First-principles data

a-SiO2 (4.1 F/nm²), O atom (in C4H8O; bonded to C, and to Si of the surface) of reacted butanal (inserted into a surface Si-O bond), coverage 0.69 per nm² by HSE06 ΔSCF on r2SCAN+rVV10 geometries (remark: not checked against measurements; one small patch, and a learned potential made the glass; the surface is metastable, as it has a lower form; other products may be lower) => core-level O 1s binding-energy shift (relative to O bonded to C in gaseous butanal) 0.23 eV
reaction in water with H2O and Sn(OH)3(OSi(OH)3) as reactants and Si(OH)4 and Sn(OH)4 as products, undissociated molecules at 1 mol/L in pure water, no explicit solvent by r2SCAN-D4/SMD//B3LYP-D4 (remark: checked against only a few measurements) => free energy of reaction ΔG_r (T = 25 °C) -7.1 kJ/mol
gas-phase ion-pair formation e⁻ + SiMe(OH) → SiMe⁺ + OH⁻ + e⁻ by B2GP-PLYP-D3(BJ)//ωB97X-D3(BJ) (remark: not checked against measurements) => minimum energy thermochemically required for the reaction at 0 K 10.41 eV
hydroxylated α-Al2O3(0001), with 15.3 bridging OH per nm², Mo atom (in C10H24MoN3; bonded to 3 N, and to O of the surface) of the adsorbed product of the step O-H* + Mo(NtBu)2(NMe2)2 → O-Mo(NtBu)2(NMe2)* + HNMe2, coverage 0.73 per nm² by r2SCAN ΔSCF on r2SCAN+rVV10 geometries (remark: not checked against measurements; the product may have lower forms; less sure for a transition metal in a compound) => core-level Mo 3d5/2 binding-energy shift (relative to Mo bonded to 4 N in gaseous Mo(NtBu)2(NMe2)2) -0.17 eV, initial-state part of the Mo 3d5/2 shift (relative to Mo bonded to 4 N in gaseous Mo(NtBu)2(NMe2)2) 0.53 eV, final-state (screening) part of the Mo 3d5/2 shift (relative to Mo bonded to 4 N in gaseous Mo(NtBu)2(NMe2)2) -0.70 eV
CHCC* → CH* + C2* on Si-terminated NbSi2(10-12) by harmonic transition-state theory on RPBE//rev-vdW-DF2 (remark: the surface itself rearranges) => log10 of the rate constant of the forward reaction in s⁻¹ at 200 °C -1.7, log10 of the rate constant of the forward reaction in s⁻¹ at 300 °C 0.8, log10 of the rate constant of the forward reaction in s⁻¹ at 400 °C 2.6
reaction ring-C6* → chain-C6* on Co/Si-terminated CoSi(100), chain-C6: a chain of bare carbon atoms, ring-C6: a ring of bare carbon atoms by rev-vdW-DF2 (remark: the surface itself rearranges; the barrier may be too low, as DFT didn't follow the whole path) => breaking C–C bond length in the transition state 1.96 Å, magnitude of the TS imaginary frequency with the slab atoms held fixed 246 1/cm, net Bader charge of the adsorbate at the transition state -3.23 e, ZPVE correction to the forward barrier height -0.06 eV
GaN, oxygen interstitial, net spin 1 μB at charge -1 and 0 μB at charge -2, in a metastable form at charge -1 by HSE06 hybrid DFT (remark: one charge is never the lowest (negative U); such energies were too low in their lab check) => vertical optical emission energy, conduction band to defect, charge -1 before capture 0.36 eV, vertical photoionisation energy for electron release from charge state -2 2.19 eV, vertical transition energy for radiative hole capture, initial charge state -2 1.02 eV, vertical hole photoionization energy of the defect in charge state -1 2.85 eV
isolated AlN(0001) slab of 6 cation planes built from the P6_3mc wurtzite phase, 2×2 cell, with 2 × (Cl⁻ added on the positive face and H⁺ added on the negative face) per 33 Å² cell by one-shot HSE06 on r2SCAN+rVV10 orbitals and geometries (remark: this method missed its lab check; sensitive to the arrangement of H; the k-mesh can miss a band edge) => IE from the bulk valence band edge (P⁺ face) 6.82 eV, ionization energy from the bulk VBM at the negative polar surface 7.91 eV
silicon nitride wet-etch step in which aqueous H3O⁺ breaks the Si-N bond of the model cluster Si(NH2)2F-N(SiH3)2 by acid hydrolysis, 3 further explicit waters, etchant at 1 mol/L, associative path by r2SCAN-D4/SMD//B3LYP-D4 (remark: this method missed its lab check; the change with temperature is unreliable; probably overstates the barrier, as another protonated group would leave first; ωB97M-V's Si-N barriers are far below those from measured etch rates) => log10 of the reaction rate per bond in 1/s from the Eyring equation at 80 °C with 1 M etchant 7.0, log10 of the reaction rate per bond in 1/s from the Eyring equation at 160 °C with 1 M etchant 7.0
Cl at a symmetric tilt GB (Σ11, GB plane (332), rotation axis [1-10]) in Mo (bcc), interstitial, 4.3 solute atoms per nm² by LAK + Landauer transport (remark: the same calculation in r2SCAN missed its lab check on pure metals' clean boundaries; may not be converged) => increase in resistance-area product over the clean boundary 0.124 fΩ m², area-normalized resistance 1.08 fΩ m², average probability of electron reflection 55.6 %, Landauer G/A 0.5138 ×10¹⁵ S/m²
a single Rh adatom at an A step (with a square microfacet) of Rh(111) by transition-state theory on RPBE with PBEsol's prefactor (remark: the same calculation in r2SCAN+rVV10 missed its lab check on barriers) => per-path rate constant for interlayer hopping down the step at 25 °C 130 s⁻¹, per-path rate constant for interlayer hopping down the step at 100 °C 15000 s⁻¹, per-path rate constant for interlayer hopping down the step at 250 °C 3.3e+06 s⁻¹, per-path rate constant for interlayer hopping down the step at 400 °C 6.7e+07 s⁻¹
bare (0001)-oriented β-Si3N4 surface, band of the Si-N stretch of N bonded to Hf and two Si (mixed with the Hf-N stretch of N bonded to Hf and two Si; skeletal bend at Si bonded to four N; one mode per cell) at the reacting site after the step Hf(NEtMe)4 → Hf(NEtMe)3* + NEtMe*, 1.5 nm² cell by DFT (PBEsol) (remark: the product may have lower forms) => ⟨d⟩ of the stretching bonds 1.779 Å
single N-for-O substitution in an amorphous oxide with cation composition In:Ga:Zn = 2:1:1, at an O site originally bonded to Ga at 1.83 Å, Ga at 1.88 Å, In at 2.12 Å by r2SCAN meta-GGA (remark: a learned potential made the glass; not checked against measurements, and a related check on crystals missed; one site in one model) => ΔE for filling V_O with ½N2 (q = 0 → -1, E_F = E_CBM, negative if favorable) 0.12 eV, ΔE for filling V_O with ½N2 (q = +2 → -1, E_F = E_CBM, negative if favorable) 1.00 eV
the reaction AlH(CH3CH(CH3)O)* → Al(CH3CH(CH3)O)* + H* on Al-terminated Al3Ti(110) by harmonic transition-state theory on r2SCAN+rVV10//rev-vdW-DF2 (remark: the same calculation in rev-vdW-DF2 missed its lab check on barriers) => log10 of the rate constant of the forward reaction in s⁻¹ at 200 °C 4.6, log10 of the rate constant of the forward reaction in s⁻¹ at 300 °C 6.2, log10 of the rate constant of the forward reaction in s⁻¹ at 400 °C 7.3, log10 of the reverse rate coefficient in s⁻¹ per surface site at 300 °C, for unit coverages of the reacting species 10.4
gaseous ReOCl3, name: trichlorooxorhenium by B2GP-PLYP-D3(BJ)//ωB97X-D3(BJ) (remark: not checked against measurements) => VIE 8.76 eV, first adiabatic ionization energy 8.65 eV, VEA 2.24 eV, adiabatic electron affinity 2.55 eV, anion vertical detachment energy 2.82 eV
monoclinic ZrO2 (space group P21/c), hydrogen interstitial adjacent to a fluorine atom occupying an oxygen lattice site, charge +1, spin 1/2, on the O site with 3 Zr at a mean 2.09 Å, about C1 symmetry, nucleus: O with 4 Zr at 2.11 to 2.31 Å, 2.11 Å from the atom with the most spin by r2SCAN on HSE06 geometries (remark: this charge is never the stable one; in a test radical the isotropic part was over 25% off the all-electron value) => isotropic hyperfine parameter a for ¹⁷O -5.08 MHz, ¹⁷O dipolar hyperfine coupling T (A∥ = a_iso + 2T) -7.19 MHz